Simulation summary

LC-ωPBE-D3(BJ)/SMD//B3LYP-D4 predicts that the aqueous SiF3-OSi(OH)3 + OH⁻ reaction (Si–O cleavage, SiO2 cluster model) (1 M etchant, 2 more waters treated explicitly, associative channel) (remark: this method missed its lab check; the change with temperature is unreliable) has a log10 of the pseudo-first-order Eyring rate constant per bond in s⁻¹ at 80 °C and 1 mol/L etchant of 2.2.
LC-ωPBE-D3(BJ)/SMD//B3LYP-D4 gives the aqueous cleavage of the Si-O bond of Si(C(CH3)3)(CH3)2-OSiH3 (a cluster model of a silylated oxide or low-k film) by HF (adduct-free direct pathway, 1 M etchant, 3 added explicit waters) (remark: this method missed its lab check; the change with temperature is unreliable) a log10 of the pseudo-first-order Eyring rate constant per bond in s⁻¹ at 80 °C and 1 mol/L etchant of -7.1.
ωB97M-V/C-PCM//B3LYP-D4 predicts that the aqueous oxidation of the Si-Si bond of Si(SiH3)2F-SiH3 (a cluster model of silicon) by H2O2 with HF (3 further explicit waters, etchant at 1 mol/L, its parts already together, multistep oxidation) (remark: this method missed its lab check; the change with temperature is unreliable) has a log10 of the pseudo-first-order Eyring rate constant per bond in s⁻¹ at 80 °C and 1 mol/L preassociated etchant of -3.1.
r²SCAN-D4/SMD//B3LYP-D4 gives water-induced Si–Ge bond scission in aqueous Si(GeH3)(OH)F-GeH3 (a molecular model of SiGe) (model with 3 extra explicit waters, reacting associatively in pure water) (remark: this method missed its lab check; the change with temperature is unreliable; ωB97M-V's barriers for Ge and SiGe are far above those from measured etch rates) a log₁₀(k_TST/s⁻¹) per bond (pure H₂O, 80 °C) of 2.6 and a log₁₀(k_TST/s⁻¹) per bond (pure H₂O, 160 °C) of 2.8.
ωB97M-V/C-PCM//B3LYP-D4 predicts that the aqueous cleavage of the Ti-O bond of Ti(OH)3-OTi(OH)3 (a cluster model of TiO2) by HCl (3 further explicit waters, etchant at 1 mol/L, its parts already together, a path on which the metal first binds the new group) (remark: this method missed its lab check; the change with temperature is unreliable; the metal has fewer neighbors than in many solids, so may react far more easily than its film; the metal may hold too few waters; ωB97M-V's barriers on metals are below measured ones; forms with a further bridge, which can be much lower, were left out) has a log10 of the pseudo-first-order Eyring rate constant per bond in s⁻¹ at 80 °C and 1 mol/L preassociated etchant of 6.3.
DLPNO-CCSD(T)/CBS//B3LYP-D4 plus ωB97M-V/SMD solvation predicts that the Si–N bond-breaking reaction between OH⁻ and a cluster mimicking silicon nitride (Si(NH2)3-NH2) under aqueous conditions (1 M etchant, 2 more waters treated explicitly, associative channel) (remark: this method missed its lab check; the change with temperature is unreliable; ωB97M-V's Si-N barriers are far below those from measured etch rates) has a log10 of the pseudo-first-order Eyring rate constant per bond in s⁻¹ at 80 °C and 1 mol/L etchant of 0.5.
ωB97M-V/C-PCM//B3LYP-D4 gives Si–N bond cleavage by F⁻ in the silicon nitride cluster model SiF3-NHSiH3 in aqueous solution (1 M etchant, 2 more waters treated explicitly, associative channel) (remark: this method missed its lab check; the change with temperature is unreliable; ωB97M-V's Si-N barriers are far below those from measured etch rates) a log10 of the pseudo-first-order Eyring rate constant per bond in s⁻¹ at 80 °C and 1 mol/L etchant of 5.1.
LC-ωPBE-D3(BJ)/SMD//B3LYP-D4 predicts that aq. H2O2 oxidation of In(OH)2(H2O)-PH2 (In-P bond, InP cluster model) (1 further explicit water, etchant at 1 mol/L, multistep oxidation) (remark: this method missed its lab check; the change with temperature is unreliable; the metal has fewer neighbors than in many solids, so may react far more easily than its film; the metal may hold too few waters; ωB97M-V's barriers on metals are below measured ones) has a log10 of the pseudo-first-order Eyring rate constant per bond in s⁻¹ at 80 °C and 1 mol/L etchant of -9.2.
r²SCAN-D4/SMD//B3LYP-D4 gives the aqueous cleavage of the Ga-N bond of [Ga(OH)3-NH2]⁻ (a cluster model of GaN in an alkali) by H3PO4 (3 further explicit waters, etchant at 1 mol/L, a path on which the metal first binds the new group) (remark: this method missed its lab check; the change with temperature is unreliable; the metal has fewer neighbors than in many solids, so may react far more easily than its film; the metal may hold too few waters; ωB97M-V's barriers on metals are below measured ones) a log10 of the pseudo-first-order Eyring rate constant per bond in s⁻¹ at 80 °C and 1 mol/L etchant of 8.6 and a log10 of the pseudo-first-order Eyring rate constant per bond in s⁻¹ at 160 °C and 1 mol/L etchant of 9.5.
ωB97M-V/C-PCM//B3LYP-D4 gives water-induced Si–O bond scission in aqueous SiF3-OSi(OH)3 (a molecular model of SiO2) (associative path, 1 extra explicit water, pure water) (remark: this method missed its lab check; the change with temperature is unreliable; the vibrations don't confirm a saddle) a log₁₀(k_TST/s⁻¹) per bond (pure H₂O, 80 °C) of 2.8 and a log₁₀(k_TST/s⁻¹) per bond (pure H₂O, 160 °C) of 3.1.
r²SCAN-D4/SMD//B3LYP-D4 predicts that the aqueous cleavage of the Si-N bond of SiF3-NHSiH3 (a cluster model of silicon nitride) by acid hydrolysis with H3O⁺ (6 further explicit waters, etchant at 1 mol/L, associative path) (remark: this method missed its lab check; the change with temperature is unreliable; ωB97M-V's Si-N barriers are far below those from measured etch rates) has a log10 of the pseudo-first-order Eyring rate constant per bond in s⁻¹ at 80 °C and 1 mol/L etchant of 6.4 and a log10 of the pseudo-first-order Eyring rate constant per bond in s⁻¹ at 160 °C and 1 mol/L etchant of 5.9.
PBE0-D3(BJ)/SMD//B3LYP-D4 predicts that the aqueous YCl2(H2O)-OY(OH)2(H2O) + OH⁻ reaction (Y–O cleavage, Y2O3 cluster model) (with 3 extra water molecules treated explicitly, 1 mol L⁻¹ etchant, via hydrolysis) (remark: this method missed its lab check; the change with temperature is unreliable; the metal has fewer neighbors than in many solids, so may react far more easily than its film; the metal may hold too few waters; ωB97M-V's barriers on metals are below measured ones; forms with a further bridge, which can be much lower, were left out) has a log10 of the pseudo-first-order Eyring rate constant per bond in s⁻¹ at 80 °C and 1 mol/L etchant of 5.3.
ωB97M-V/C-PCM//B3LYP-D4 gives the oxidation of the Si-Si bond in the SiH(OSiH3)2-SiH3 cluster (a model for the native oxide of silicon) by H2O2 in the presence of HCl in aqueous medium (concerted oxidation pathway, 3 extra explicit waters, 1 mol L⁻¹ pre-associated etchant) (remark: this method missed its lab check; the change with temperature is unreliable) a log10 of the pseudo-first-order Eyring rate constant per bond in s⁻¹ at 80 °C and 1 mol/L preassociated etchant of -6.8.
DLPNO-CCSD(T)/CBS//B3LYP-D4 plus ωB97M-V/SMD solvation gives aq. H2O2 oxidation of Ga(OH)2(H2O)-PH2 (Ga-P bond, GaP cluster model) (stepwise oxidation mechanism, 3 additional explicit waters, etchant concentration 1 mol/L) (remark: this method missed its lab check; the change with temperature is unreliable; the metal has fewer neighbors than in many solids, so may react far more easily than its film; the metal may hold too few waters; ωB97M-V's barriers on metals are below measured ones) a log10 of the pseudo-first-order Eyring rate constant per bond in s⁻¹ at 80 °C and 1 mol/L etchant of -1.2.
ωB97M-V/C-PCM//B3LYP-D4 gives acid hydrolysis of the Ti–N bond by aqueous H3O⁺ in the TiF3-NHTi(OH)3 cluster model of an oxidized titanium nitride surface (with 3 extra water molecules treated explicitly, 1 mol L⁻¹ etchant, via hydrolysis) (remark: this method missed its lab check; the change with temperature is unreliable; the metal has fewer neighbors than in many solids, so may react far more easily than its film; the metal may hold too few waters; ωB97M-V's barriers on metals are below measured ones; forms with a further bridge, which can be much lower, were left out) a log10 of the pseudo-first-order Eyring rate constant per bond in s⁻¹ at 80 °C and 1 mol/L etchant of 6.7 and a log10 of the pseudo-first-order Eyring rate constant per bond in s⁻¹ at 160 °C and 1 mol/L etchant of 7.9.
ωB97M-V/C-PCM//B3LYP-D4 gives the aqueous cleavage of the Si-O bond of SiH3-OH by water (3 further explicit waters, in pure water, associative path) (remark: this method missed its lab check; the change with temperature is unreliable) a log₁₀(k_TST/s⁻¹) per bond (pure H₂O, 80 °C) of -3.4 and a log₁₀(k_TST/s⁻¹) per bond (pure H₂O, 160 °C) of -1.8.